Computed values

According to PBEsol + harmonic transition-state theory on rescaled r2SCAN geometries and vibrations, O_i migration in trigonal divanadium nitride (No. 162) (fastest direction, in the (001) plane, at 1 bar O2, assuming a dilute solution and no compound formation) (remark: not checked against measurements; one saddle of the network is mostly a move of host atoms, with an assumed prefactor; beyond the dilute limit, so only a formal value) has a log10 of the permeability in atoms/(m s) (100 °C) of 25.3, a log10 of the permeability in atoms/(m s) (400 °C) of 21.7 and a log10 of the permeability in atoms/(m s) (800 °C) of 20.1.
According to RPBE + harmonic transition-state theory on rescaled r2SCAN geometries and vibrations, F_i migration in trigonal Ni2Al3 (No. 164) (fastest direction, in the (001) plane, at 1 bar F2, assuming a dilute solution and no compound formation) (remark: not checked against measurements; the barrier within one plane is at rougher settings; one saddle of the network is mostly a move of host atoms, with an assumed prefactor; one hop wasn't confirmed by a DFT saddle, so a barrier may be higher; reaching this path from the most stable site may cost more; beyond the dilute limit, so only a formal value) has a log10 of the permeability in atoms/(m s) (100 °C) of 33.4, a log10 of the permeability in atoms/(m s) (400 °C) of 26.5 and a log10 of the permeability in atoms/(m s) (800 °C) of 23.4.
According to RPBE + harmonic transition-state theory on rescaled r2SCAN geometries and vibrations, S_i migration in orthorhombic zirconium disilicide (No. 63) (kick-out configuration with S in place of Si at the energy minimum, transport along the fastest axis [100], 1 bar S2 atmosphere, hypothetical dilute solution with no compound forming) (remark: not checked against measurements; one saddle of the network is mostly a move of host atoms, with an assumed prefactor) has a log10 of the permeability in atoms/(m s) (100 °C) of -33.5, a log10 of the permeability in atoms/(m s) (400 °C) of -10.8 and a log10 of the permeability in atoms/(m s) (800 °C) of -0.2.
At the PBEsol + harmonic transition-state theory on rescaled r2SCAN geometries and vibrations level, P migration by the interstitial mechanism in NbAl3 (I4/mmm) (in the fastest direction, within the (001) plane, under 1 bar of P2, as if the solution stayed dilute and no compound formed) (remark: not checked against measurements) shows a log10 of the permeability in atoms/(m s) (100 °C) of -28.2, a log10 of the permeability in atoms/(m s) (400 °C) of -7.7 and a log10 of the permeability in atoms/(m s) (800 °C) of 1.8.
At the PBEsol + harmonic transition-state theory on rescaled r2SCAN geometries and vibrations level, P_i migration in hexagonal titanium (No. 194) (fast-diffusion direction, which lies in the (001) plane, PH3/H2 atmosphere at 1 bar per gas, dilute-limit model excluding compound formation) (remark: not checked against measurements; reaching this path from the most stable site may cost more; beyond the dilute limit, so only a formal value) shows a log10 of the permeability in atoms/(m s) (100 °C) of 32.2, a log10 of the permeability in atoms/(m s) (400 °C) of 28.4 and a log10 of the permeability in atoms/(m s) (800 °C) of 26.7.
At the r2SCAN + harmonic transition-state theory level, B_i migration in tetragonal ruthenium dioxide (No. 136) (along the [001] axis of most rapid transport, exposed to B2H6 and H2 at 1 bar each, treated as a dilute solid solution with no compound precipitation) (remark: not checked against measurements; run without spin, though r2SCAN would give the crystal moments; beyond the dilute limit, so only a formal value) shows a log10 of the permeability in atoms/(m s) (100 °C) of 37.9, a log10 of the permeability in atoms/(m s) (400 °C) of 33.3 and a log10 of the permeability in atoms/(m s) (800 °C) of 31.3.
At the RPBE + harmonic transition-state theory on rescaled r2SCAN geometries and vibrations level, F_i migration in cubic niobium (No. 229) (exposed to HF and H2 at 1 bar each, extrapolated from infinite dilution, ignoring compound formation) (remark: not checked against measurements) shows a log10 of the permeability in atoms/(m s) (100 °C) of -5.5, a log10 of the permeability in atoms/(m s) (400 °C) of 4.8 and a log10 of the permeability in atoms/(m s) (800 °C) of 9.7.
At the RPBE + harmonic transition-state theory on rescaled r2SCAN geometries and vibrations level, P migration by the interstitial mechanism in ZrN (Fm-3m) (at rest P takes a site of N and pushes that atom out, under 1 bar each of PH3 and H2, as if the solution stayed dilute and no compound formed) (remark: not checked against measurements; the small cell strains the saddle, raising its energy) shows a log10 of the permeability in atoms/(m s) (100 °C) of -88.5, a log10 of the permeability in atoms/(m s) (400 °C) of -38.6 and a log10 of the permeability in atoms/(m s) (800 °C) of -15.4.
At the r2SCAN+rVV10 + harmonic transition-state theory on rescaled r2SCAN geometries and vibrations level, Br_i migration in cubic tantalum carbide (No. 225) (lowest-energy state has Br occupying a C site with that C displaced, Br2 partial pressure 1 bar, assuming dilute solution and no compound) (remark: not checked against measurements; the small cell strains the interstitial, raising its energy; the small cell strains the saddle, raising its energy; a lower path may have been missed) shows a log10 of the permeability in atoms/(m s) (100 °C) of -185.2, a log10 of the permeability in atoms/(m s) (400 °C) of -95.0 and a log10 of the permeability in atoms/(m s) (800 °C) of -53.2.
At the PBEsol + harmonic transition-state theory on rescaled r2SCAN geometries and vibrations level, Br migration by the interstitial mechanism in TiAlN2 (I41/amd) (at rest Br takes a site of N and pushes that atom out, in the fastest direction, within the (001) plane, under 1 bar of Br2, as if the solution stayed dilute and no compound formed) (remark: not checked against measurements; the small cell strains the interstitial, raising its energy; the small cell strains the saddle, raising its energy; one saddle of the network is mostly a move of host atoms, with an assumed prefactor; a lower path may have been missed) shows a log10 of the permeability in atoms/(m s) (100 °C) of -164.9, a log10 of the permeability in atoms/(m s) (400 °C) of -84.0 and a log10 of the permeability in atoms/(m s) (800 °C) of -46.5.
At the RPBE + harmonic transition-state theory on rescaled r2SCAN geometries and vibrations level, S migration by the interstitial mechanism in Ni3Si (Pm-3m) (under 1 bar each of H2S and H2, as if the solution stayed dilute and no compound formed) (remark: not checked against measurements; the small cell strains the interstitial, raising its energy; the small cell strains the saddle, raising its energy; one hop wasn't confirmed by a DFT saddle, so a barrier may be higher) shows a log10 of the permeability in atoms/(m s) (100 °C) of -40.1, a log10 of the permeability in atoms/(m s) (400 °C) of -13.4 and a log10 of the permeability in atoms/(m s) (800 °C) of -1.0.
According to r2SCAN + harmonic transition-state theory, F_i migration in hexagonal tantalum nitride (No. 189) (F replacing and ejecting N, fastest direction, almost isotropic, under 1 bar of F2, assuming dilute solution and no compound) (remark: not checked against measurements; a lower path may have been missed; beyond the dilute limit, so only a formal value) has a log10 of the permeability in atoms/(m s) (100 °C) of -27.9, a log10 of the permeability in atoms/(m s) (400 °C) of -7.3 and a log10 of the permeability in atoms/(m s) (800 °C) of 2.2.
According to r2SCAN + harmonic transition-state theory, S_i migration in hexagonal ruthenium (No. 194) (fastest direction, in the (001) plane, at 1 bar S2, assuming a dilute solution and no compound formation) (remark: not checked against measurements; the small cell strains the interstitial, raising its energy; the small cell strains the saddle, raising its energy) has a log10 of the permeability in atoms/(m s) (100 °C) of -40.9, a log10 of the permeability in atoms/(m s) (400 °C) of -15.0 and a log10 of the permeability in atoms/(m s) (800 °C) of -2.9.
At the PBEsol + harmonic transition-state theory on rescaled r2SCAN geometries and vibrations level, P_i migration in hexagonal Ti2AlC (No. 194) (fast-diffusion direction, which lies in the (001) plane, PH3/H2 atmosphere at 1 bar per gas, dilute-limit model excluding compound formation) (remark: not checked against measurements; beyond the dilute limit, so only a formal value) shows a log10 of the permeability in atoms/(m s) (100 °C) of 27.2, a log10 of the permeability in atoms/(m s) (400 °C) of 25.4 and a log10 of the permeability in atoms/(m s) (800 °C) of 24.8.
At the PBEsol + harmonic transition-state theory on rescaled r2SCAN geometries and vibrations level, P_i migration in tetragonal Ru2Al3 (No. 139) (fastest direction, in the (001) plane, at 1 bar P2, assuming a dilute solution and no compound formation) (remark: not checked against measurements) shows a log10 of the permeability in atoms/(m s) (100 °C) of -15.8, a log10 of the permeability in atoms/(m s) (400 °C) of -1.2 and a log10 of the permeability in atoms/(m s) (800 °C) of 5.7.
According to r2SCAN+rVV10 + harmonic transition-state theory on rescaled r2SCAN geometries and vibrations, C_i migration in orthorhombic molybdenum mononitride (No. 62) (C on the N site with that atom kicked out in the ground state, along the fastest diffusion direction, [001], CH4 and H2 at 1 bar each, assuming a dilute solution and no compound formation) (remark: not checked against measurements; the defect's cell may have distorted, which slightly raises its energy; a lower path may have been missed; reaching this path from the most stable site may cost more) has a log10 of the permeability in atoms/(m s) (100 °C) of -72.4, a log10 of the permeability in atoms/(m s) (400 °C) of -27.7 and a log10 of the permeability in atoms/(m s) (800 °C) of -6.7.